- aqueous [RuF₄(H₂O)₂] complex, octahedral, S = 1: ωB97M-V/SMD//B3LYP-D4 with no outer waters lowest Ru–F bond order (Wiberg) 0.54, WBI_max(Ru–F) 0.61, ruthenium–water Wiberg bond order (WBO) 0.34
- aqueous [RuO₂F₂(H₂O)] complex, trigonal bipyramidal, triplet: ωB97M-V/SMD//B3LYP-D4 with no outer waters lowest Ru–F bond order (Wiberg) 0.47, WBI_max(Ru–F) 0.51, minimum Ru=O Wiberg bond order 1.57, largest Wiberg bond order between Ru and an oxo ligand 1.58, ruthenium–water Wiberg bond order (WBO) 0.29